LiAgZn2F8 (Cmmm); r2SCAN shifted to the HSE06 gap; refractive index at 589 nm (along a): 2.15; refractive index at 589 nm (along b): 1.48; refractive index at 589 nm (along c): 2.00
Y3Ni7B2 (P63/mmc); r²SCAN; width of hyperbolic range: 0.00 eV; mean interband ε2 from 800 to 2500 nm: 45
K3ScPu2S6 (C2/m); r2SCAN+rVV10 shifted to the HSE06 gap; refractive index at long wavelengths: 2.20; electronic permittivity: 4.84; refractive index at 589 nm: 2.33; birefringence at long wavelengths: 0.224; birefringence at 589 nm: 0.329; onset of direct absorption at 1 per μm: 2.52 eV
Cr2Rh2N (R-3m); r²SCAN; volume: 11.5 Å³/atom